r2SCAN run on a-GaZnO (Ga:Zn = 1:5), Zn atom (bonded to 4 O; 3.96 Å from the defect) at an O vacancy (charge 0; the missing O was bonded to 1 Ga and 3 Zn; nearest metals Zn at 1.6 Å, Ga at 1.6 Å, Zn at 2.4 Å, Zn at 2.4 Å and Ga at 3.2 Å) (remark: not checked against measurements; a learned potential made the glass; with the core hole its sign may differ) finished: Zn 1s binding energy shift without final-state effects, relative to the Zn average in the defect-free film = -0.25 eV, initial-state Zn 1s core-level binding energy shift relative to the same atom in the defect-free structure = -0.16 eV
r2SCAN run on amorphous In-Ga-Zn-O (In:Ga:Zn = 1:1:4), Zn atom (bonded to 4 O; 3.87 Å from the defect) at an O vacancy holding two H (charge 0; as two H on metals; the missing O was bonded to 2 In and 2 Zn; nearest metals In at 2.0 Å, Zn at 2.1 Å, Zn at 2.2 Å, In at 2.9 Å and Ga at 3.1 Å) (remark: not checked against measurements; a learned potential made the glass; with the core hole its sign may differ) finished: Zn 1s binding energy shift without final-state effects, relative to the Zn average in the defect-free film = 0.47 eV, initial-state Zn 1s core-level binding energy shift relative to the same atom in the defect-free structure = 0.06 eV